Simulation summary

- Cd8 Ge1 Sb15 Si8 [C2, #5]: HSEsol theoretical energy band gap 0.00 eV
- CaPdAl [Pbcm], (100) surface, slab: large: RPBE energy of adsorption of CO (GGA-RPBE) -0.91 eV
- As2 Ba2 O8 Sr1 [R-3m, #166]: r²SCAN net magnetization 0.00 Bohr magnetons per atom
- Ca5 Ge3 [I4/mcm, #140]: r²SCAN shear modulus μ 31 GPa, modulus of elasticity 74 GPa
- Co8 Ir1 [I4/mmm, #139], Zn in dilute solid solution: r²SCAN Zn solution energy E_sol -0.04 eV, Zn solution enthalpy at saturation 0.44 eV, misfit volume of Zn -2.6 Å^3
- Ba2 Hg1 I6 [P2_1/c, #14]: HSE theoretical energy band gap 2.61 eV
- As1 Fe4 Ni15 [P4/mmm, #123]: r²SCAN enthalpy of formation -0.13 eV atom⁻¹
- As1 Ge1 La1 Ni2 [P4/nmm, #129]: r²SCAN net magnetization 0.00 Bohr magnetons per atom
- Ba2Ag2Te3 [C2/m]: G0W0 with spin-orbit coupling theoretical energy band gap 2.06 eV
- K3 Nb1 O8 [I-42m, #121]: r²SCAN hole polaron level above the VBM 2.66 eV, self-trapping energy of the hole polaron 1.21 eV, depth of the self-trapped hole level on O 2.66 eV
- Cd3 Te4 Zn1 [I-42m, #121], neutral V_{Zn}: r2SCAN+rVV10 net magnetic moment of the vacancy supercell relative to the pristine supercell 0.00 μB
- Cu2 Dy1 Ge2 [I4/mmm, #139], (116) surface: r²SCAN surface energy per unit area 1.24 J/m^2